Calculated properties

Ga3AlBP5 (R3m) / r2SCAN+SOC (remark: doubtful: it includes the strain energy of another functional's geometry) / enthalpy of formation -0.4 eV atom⁻¹
SrTaNO2 (P4mm) / PBEsol / electron effective mass m* 0.46 m₀
MgPdCuGe (F-43m) / SCAN / enthalpy of formation -0.4 eV atom⁻¹
HfAg5 (P4/mmm) / r2SCAN (remark: without LO-TO splitting) / highest-frequency Γ mode without LO–TO splitting 162 1/cm
ordered Cd0.625Hg0.125Zn0.25S (P3m1), on the lattice of Cd5HgZn2Se8 / GLLB-SC / calculated band gap 1.4 eV
As3PTe6 (Pm) / HSE06+D3(BJ) / enthalpy of formation 0.0 eV atom⁻¹
GaAl2NP2 (P3m1), -1% biaxial strain in the (0001) plane / r2SCAN / lowest ω_opt(Γ) (< 0 if imaginary) 84.19 1/cm
BaLa3Pd (Pm-3m) / SCAN+rVV10 / electronic DOS in a window of about ±0.2 eV centered on the Fermi energy 2.213 states/eV per atom
Ti3WN2 (Imm2) / WC (remark: doubtful: the average over energy may be far from the value at the Fermi level itself, and can even change the other way) / electronic DOS in a window of about ±0.2 eV centered on the Fermi energy 0.674 states/eV per atom
BeCd4SeTe4 (R3m) / PET-OMAD-S+D3(BJ) (machine-learned potential) / G_VRH 15.14 GPa / E_VRH 41.17 GPa / elastic constant C11 69.13 GPa / elastic constant C12 36.17 GPa / elastic constant C13 35.86 GPa / elastic constant C33 89.18 GPa
VRh2Ga (P4/mmm) / PBEsol / elastic constant C13 187.1 GPa / elastic constant C33 314.9 GPa / elastic constant C44 129.8 GPa / unscreened plasma energy averaged over polarisation directions 5.735 eV / in-plane Drude plasma frequency 5.421 eV / unscreened plasma frequency along c 6.317 eV
PdCu2Al (P4/mmm) / r2SCAN / enthalpy of formation -0.4 eV atom⁻¹